{"compound": "clean β-Ga₂O₃(010) slab", "system": "surface Ga atom (bonded to 5 O; 1.7 Å below the adsorbate-free surface's top heavy atom) beside reacted TaCl5 (split into Cl4Ta (on Ga and O) and Cl (on Ga)), θ = 0.73 nm⁻²", "method": "r2SCAN on r2SCAN+rVV10 geometries", "remark": "the surface is metastable, as it has a lower form; other products may be lower", "Bader charge on Ga in the ground state [e]": 1.96, "atoms-in-molecules (AIM) charge on Ga with the core vacancy present and its charge counted [e]": 2.35}
{"compound": "bare (101̄0) face of GaN", "system": "surface Ga atom (bonded to 3 N, and to Cl of the adsorbate; 0.1 Å below the adsorbate-free surface's top heavy atom) beside reacted AlCl3 (split into AlCl2 (on Ga and N) and Cl (on Ga)), θ = 1.01 nm⁻²", "method": "r2SCAN on r2SCAN+rVV10 geometries", "remark": "other products may be lower", "Bader charge on Ga in the ground state [e]": 1.59, "atoms-in-molecules (AIM) charge on Ga with the core vacancy present and its charge counted [e]": 1.85}